## V6WMo (Amm2), Mn substituting for Mo, 1 in 4
DFT-r2SCAN results
lattice constant a: 4.317 Å
lattice constant b: 6.040 Å
lattice constant c: 8.391 Å
mean distance from the doped site to its 8 nearest neighbours: 2.555 Å
change in volume per atom: -1.204 %

## ordered Cd0.25Zn0.75S (R3m, No. 160), (11-20) face, 7.7-Å-thick slab
DFT-HSE06 results
mean distance to the nearest neighbour: 2.313 Å
distance between the film's outermost nuclei: 6.641 Å
shortest distance between two atoms: 2.251 Å

## BaBF5 (Pmn21, No. 31), (100) face, 12.4-Å-thick slab
r²SCAN-L results
remark: doubtful: it includes the strain energy of another functional's geometry
surface energy: 0.42 J/m²

## InGa5TeSe5, In_{Ga}^{0} (site 1 of 5) in a sheet, 36 atoms per supercell
DFT-HSE06 results
remark: doubtful
ionization energy: 6.01 eV

## MnAu2Ag6 (C2/m, No. 12)
EV93 results
magnetic moment: 0.47 μB per atom

## Hf6PdCu (C2/m, No. 12)
HISS results
density of states within about 0.4 eV of the Fermi level: 0.738 states/eV per atom

## In2SiS (P-4m2, No. 115)
DFT-HSE06 results
calculated band gap: 0.76 eV

## Ti4Si2CN (P-3m1, No. 164), Al_{Si}, substituted fraction x = 1/8
MS-B86bl results
density of states within about 0.4 eV of the Fermi level: 0.393 states/eV per atom

## Ti3TaRu2 (P4/mmm, No. 123), (110) face, 8.6-Å-thick slab
DFT-PBEsol results
surface energy: 2.56 J/m²

## K4Ta3NbO12 (Im-3m, No. 229), W_{Ta}, substituted fraction x = 1/6
HISS results
remark: doubtful
net spin moment of the cell: 0.500 μB
largest spin moment on one atom: 0.126 μB

## SrNiSi2 (R-3m, No. 166), Sb_{Si}, substituted fraction x = 1/16
vdW-DF2 results
substitution energy: 0.49 eV

## ordered YTe0.5Se0.5 (P63/mmc, No. 194), I_{Se}, substituted fraction x = 1/8
DFT-r2SCAN results
substitution energy: 2.82 eV

## L21 NbCo2Al, Pb_{Co}, substituted fraction x = 1/16
DFT-PBEsol results
substitution energy: 4.26 eV

## Ba2ZrTaO6 (Fm-3m)
DFT-HSE06 results
longitudinal speed of sound in a polycrystal: 6.353 km/s
transverse speed of sound in a polycrystal: 3.532 km/s
elastic Debye temperature: 484.0 K

## CsFeF4 (Pbcm, No. 57)
DFT-r2SCAN results
remark: not the ground state
largest spin moment on one atom: 4.296 μB

## CaPt3P (I4mm), neutral Ca interstitial, 25-atom cell
r²SCAN+SOC results
density of states within about 0.4 eV of the Fermi level: 0.354 states/eV per atom